DFT results

compound & space group & case & method & remark & result \\
\hline
Al1 In4 P4 Sb1 & Imm2, No. 44 & neutral Al interstitial, periodic cell with 30 atoms & HSE06 & - & computed gap between filled and empty levels 0.000 eV \\
C1 Ge7 Si8 & Pmm2, No. 25 & neutral missing Ge atom (site 3 of 5), periodic cell with 32 atoms & HSE06 & - & computed gap between filled and empty levels 0.000 eV \\
nickelous oxide (NiO) & R-3m, No. 166 & Rh-on-Ni substitution, on 1 of 14 sublattice sites & DD-RSH-CAM & - & computed gap between filled and empty levels 1.478 eV; net spin moment of the cell 1 μB; largest spin moment on one atom 1.761 μB \\
Ga4 Ge1 Sb2 Te1 & I-42m, No. 121 & Sn-on-Sb substitution, on 1 of 10 sublattice sites & rev-vdW-DF2 & - & computed gap between filled and empty levels 0.000 eV \\
Co1 Ge1 Li2 S4 & Pc, No. 7 & As-on-S substitution (site 1 of 4), on 1 of 16 sublattice sites & PBEsol & - & computed gap between filled and empty levels 0.109 eV \\
CdHgSTe & P3m1 & neutral S vacancy (site 2 of 3), 36-atom cell & HSE03 & - & computed gap between filled and empty levels 0.000 eV \\
24R-carborundum & - & Cl-on-C substitution (site 3 of 8), 3.12% Cl doping & HSEsol & - & computed gap between filled and empty levels 0.000 eV \\
Ag1 Cs2 F6 Tl1 & Fm-3m, No. 225 & In-on-Tl substitution, on 1 of 4 sublattice sites & HSE06 & - & computed gap between filled and empty levels 2.411 eV \\
calcium metagermanate wollastonite & P-1, No. 2 & Mn-on-Ge substitution (site 2 of 3), on 1 of 6 sublattice sites & PBEsol & - & computed gap between filled and empty levels 0.637 eV \\
Al5 As4 Ga2 Sb3 & R3m, No. 160 & neutral missing Sb atom (site 3 of 3), periodic cell with 42 atoms & r2SCAN & doubtful: the moment doesn't fit the electron count, so bands are partly filled on this k-mesh & computed gap between filled and empty levels 0.000 eV \\
AgPd2AuO4 & P2/m & neutral Ag-on-Pd antisite (6-fold site), 24-atom cell & BLYP & - & computed gap between filled and empty levels 0.000 eV \\
α-MoO3 & Pnma & Au substituting for Mo, 12.5% Au & LDA & - & computed gap between filled and empty levels 0.000 eV \\
Ga8Te4Se3S & P1 & - & LDA & - & computed gap between filled and empty levels 0.069 eV \\
zinc-blende InAs & F-43m & Mn substituting for In, 12.5% Mn & HSE06 & - & computed gap between filled and empty levels 0.000 eV; net spin moment of the cell 3.998 μB; largest spin moment on one atom 4.278 μB \\
CuInTe2 & Pmn21 & - & r2SCAN & - & computed gap between filled and empty levels 0.000 eV \\
As1 In6 N2 P3 & Cm, No. 8 & Te-on-As substitution, on 1 of 4 sublattice sites & HSE06 & - & computed gap between filled and empty levels 0.000 eV \\